Simulation summary

At the r2SCAN level, ScMg2TiCu4 (P4/mmm) shows a product of resistivity and electron mean free path along the least favourable axis of 11.6 ×10⁻¹⁶ Ω m².
At the r2SCAN level, Ca3PtGa3 (C2/m) shows a product of resistivity and electron mean free path along the least favourable axis of 41.9 ×10⁻¹⁶ Ω m².
According to r2SCAN, La2Fe2Co15 (R-3m) has a product of resistivity and electron mean free path along the least favourable axis of 19.7 ×10⁻¹⁶ Ω m² and a current spin polarisation P of 74 %.
According to r2SCAN, Ta3RuRh2 (P4/mmm) has a product of resistivity and electron mean free path along the least favourable axis of 10.5 ×10⁻¹⁶ Ω m².
At the r²SCAN+rVV10 level, Y6SnP2Te3 (C2/m) shows a product of resistivity and electron mean free path along the least favourable axis of 45.3 ×10⁻¹⁶ Ω m².
At the r2SCAN level, Ti2Ni12P7 (P-6) shows a product of resistivity and electron mean free path along the least favourable axis of 60.1 ×10⁻¹⁶ Ω m².
At the r2SCAN level, Zr2Nb (P4/nmm) shows a product of resistivity and electron mean free path along the least favourable axis of 17.8 ×10⁻¹⁶ Ω m².
According to r2SCAN, RuRh2IrGa4 (R-3m) has a product of resistivity and electron mean free path along the least favourable axis of 19.5 ×10⁻¹⁶ Ω m².
According to r2SCAN, Mg5AgZn4 (P4/mmm) has a product of resistivity and electron mean free path along the least favourable axis of 13.1 ×10⁻¹⁶ Ω m².
At the r2SCAN level, HfZn3 (R-3m) shows a product of resistivity and electron mean free path along the least favourable axis of 18.6 ×10⁻¹⁶ Ω m².
At the r2SCAN level, HfZr2CoCu2Al3 (Amm2) shows a product of resistivity and electron mean free path along the least favourable axis of 22.8 ×10⁻¹⁶ Ω m².
According to r2SCAN, La2YCu6 (P6/mmm) has a product of resistivity and electron mean free path along the least favourable axis of 14.0 ×10⁻¹⁶ Ω m².
At the r2SCAN level, Hf4InAl (C2/m) shows a product of resistivity and electron mean free path along the least favourable axis of 38.7 ×10⁻¹⁶ Ω m².
At the r2SCAN level, NiRhPt (I4mm) shows a product of resistivity and electron mean free path along the least favourable axis of 10.3 ×10⁻¹⁶ Ω m² and a current spin polarisation P of 16 %.
At the r2SCAN level, Pt2CuGe (Fmmm) shows a product of resistivity and electron mean free path along the least favourable axis of 19.0 ×10⁻¹⁶ Ω m².
According to r2SCAN, NiV3S6 (P-1) has a product of resistivity and electron mean free path along the least favourable axis of 80.2 ×10⁻¹⁶ Ω m² and a current spin polarisation P of 100 %.
At the r2SCAN level, BaNi6Ga12 (R-3m) shows a product of resistivity and electron mean free path along the least favourable axis of 25.7 ×10⁻¹⁶ Ω m².
At the r2SCAN level, FePd4Zn (P4/mmm) shows a product of resistivity and electron mean free path along the least favourable axis of 15.1 ×10⁻¹⁶ Ω m².
At the r2SCAN level, Y6RhS5 (C2/m) shows a product of resistivity and electron mean free path along the least favourable axis of 32.2 ×10⁻¹⁶ Ω m².
At the r2SCAN level, V2SnC (R-3m) shows a product of resistivity and electron mean free path along the least favourable axis of 43.4 ×10⁻¹⁶ Ω m².
According to r2SCAN, Cr2Rh5Ir (Amm2) has a product of resistivity and electron mean free path along the least favourable axis of 13.4 ×10⁻¹⁶ Ω m².
At the r2SCAN level, BaRh5P2 (Immm) shows a product of resistivity and electron mean free path along the least favourable axis of 23.7 ×10⁻¹⁶ Ω m².
At the r2SCAN level, Zr2FeIr (P4/mmm) shows a product of resistivity and electron mean free path along the least favourable axis of 16.2 ×10⁻¹⁶ Ω m² and a current spin polarisation P of 69 %.
At the r²SCAN+U level, Cr2ZrO7 (Pnnm) shows a product of resistivity and electron mean free path along the least favourable axis of 829 ×10⁻¹⁶ Ω m² and a current spin polarisation P of 100 %.